Q: What does PBEsol ΔSCF on r²SCAN+rVV10 geometries give for a surface Ru atom (bonded to H and 9 Ru; level with the adsorbate-free surface's top heavy atom; one of 2 alike) beside reacted SiH2(NMe2)2 (split into C4H13N2Si (on Ru) and H (on Ru)) on adsorbate-free Ru (0001) facet (coverage 0.99 per nm²) (remark: its lab check passed, but had no case like this; other products may be lower)?
A: The Ru 3d5/2 core-electron binding energy (CEBE) from E_F on a scale anchored to one measured line is 279.70 eV and the Ru 3d5/2 BE shift from the substrate signal is -0.29 eV.

Q: What does PBEsol ΔSCF on r²SCAN+rVV10 geometries give for a surface Ru atom (bonded to 6 Al and 4 Ru, and to 2 C of the adsorbate; 0.2 Å above the adsorbate-free surface's top heavy atom; one of 2 alike) beside reacted Mo(CO)6 (split into C5MoO5 (on Al and Ru) and CO (on Al and Ru)) on bare (110) face of RuAl (coverage 1.00 per nm²) (remark: its lab check passed, but had no case like this; its calibration, in a metal, may not carry over; other products may be lower)?
A: The Ru 3d5/2 core-electron binding energy (CEBE) from E_F on a scale anchored to one measured line is 279.11 eV.

Q: What does RPBE ΔSCF on r²SCAN+rVV10 geometries give for a Ru atom (bonded to 7 C) of intact adsorbed tricarbonyl(1,3-cyclohexadiene)ruthenium on bare Cu(111) (coverage 1.14 per nm²) (remark: its lab check passed, but had no case like this; its calibration, in a metal, may not carry over; at best metastable, as a reacted form is lower; less sure for a transition metal in a compound)?
A: The Ru 3d5/2 core-electron binding energy (CEBE) from E_F on a scale anchored to one measured line is 281.00 eV.

Task: estimate the PBEsol ΔSCF on r²SCAN+rVV10 geometries result for a Ru atom (bonded to 7 C, and to 3 W of the surface) of intact adsorbed (2,4-dimethylpentadienyl)(ethylcyclopentadienyl)ruthenium on adsorbate-free W (110) facet (coverage 0.88 per nm²) (remark: its lab check passed, but had no case like this; partly dissociated, with a bond stretched by over 18%; its calibration, in a metal, may not carry over; less sure for a transition metal in a compound).
Answer: Ru 3d5/2 core-electron binding energy (CEBE) from E_F on a scale anchored to one measured line 280.00 eV

Task: estimate the RPBE ΔSCF on r²SCAN+rVV10 geometries result for a Ru atom (bonded to 6 C, and to 2 Si and 2 Ti of the surface) of intact adsorbed RuCp2 on clean C54-TiSi₂(001) (coverage 0.64 per nm²) (remark: its lab check passed, but had no case like this; the thin slab distorts; the surface is metastable, as it has a lower form; partly dissociated, with a bond stretched by over 18%; its calibration, in a metal, may not carry over; less sure for a transition metal in a compound).
Answer: Ru 3d5/2 core-electron binding energy (CEBE) from E_F on a scale anchored to one measured line 280.08 eV

Task: estimate the RPBE ΔSCF on r²SCAN+rVV10 geometries result for a surface Ru atom (bonded to 6 O; 1.1 Å below the surface's top heavy atom; one of 6 alike) of bare RuO2(110) (remark: its calibration, in a metal, may not carry over).
Answer: Ru 3d5/2 core-electron binding energy (CEBE) from E_F on a scale anchored to one measured line 281.02 eV